DFT results

Calculations on a (110) slab of SrBi4Ti4O15 (No. 36) with r2SCAN yield a surface energy γ of 0.86 J/m2.

Calculations on wurtzite ZnO (P63mc) with PBEsol yield a largest e33 over all crystal orientations of 1.27 C/m², a highest longitudinal piezoelectric charge constant of 12.0 pC/N, a g33,max of 100.4 mV m/N, a highest piezoelectric charge constant in shear of 17.1 pC/N, a hydrostatic piezoelectric coefficient dh of 0.1 pC/N and a maximum electromechanical coupling coefficient k_t² of 7.1 %.